First-principles data

According to hybrid DFT (HSE06), the Hf_Al-V_Al associate in Al1 N1 (charge 0, spin 1, about Cs symmetry, nucleus: N with 3 Al at 1.87 to 1.89 Å, with the most spin, mean of 2 alike) has an isotropic ¹⁴N hfcc of 14.4 MHz, a dipolar hyperfine coupling T of ¹⁴N (A∥ = A_iso + 2T) of 18.9 MHz, a ¹⁴N nuclear quadrupole coupling constant of 5.58 MHz, an asymmetry of the EFG tensor of 0.02, a net spin within the atom's Voronoi cell of 0.842 electrons and a l = 0 projected spin population in the atom's PAW sphere of 0.021 electrons.